| Formula | Symmetry | System | Theory | Remark | Result | lab value |
|---|---|---|---|---|---|---|
| chlorothiazide form I (C7H6ClN3O4S2) | - | - | HSE06+D3(BJ) | - | computed band gap 4.5 eV | - |
| LiPd2 | Fd-3m | - | OFR2 | - | density of states within about 0.2 eV of the Fermi level 0.455 states/eV per atom | - |
| fcc argon | - | P = 3 GPa | r²SCAN | - | computed smallest direct gap 9.939 eV | Ar (solid, Fm-3m) at ambient pressure: band gap 14.16 eV (4.2 K, exciton absorption series limit) |
| Si5GeSn4 | R3m | - | PET-MAD-S 1.6 (machine-learned potential) | - | formation energy 0.1 eV per atom | - |
| MnFe2SiGe | Pmm2 | - | HSE | doubtful: it includes the strain energy of another functional's geometry | energy relative to the P2/m order -2.080 meV/atom | - |
| Ag2CuIn2 | C2/m | - | PET-OMat-S (machine-learned potential) | without LO-TO splitting | highest zone-center phonon 170 cm⁻¹ | - |
| MnS | R-3m | - | GGA-PBEsol | - | computed band gap 0.3 eV | - |
| bcc silver | - | uniaxial [001] strain of +3.6% | r²SCAN | - | density 10.32 g/cm³; mean distance to the nearest neighbour 2.827 Å; shortest distance from Ag to its first shell of neighbours 2.827 Å; longest distance from Ag to its first shell of neighbours 2.827 Å; mean transverse strain -2.001 % | unstrained Ag (phase not stated): density 10.5 g/cm³ (293 K, cubic) |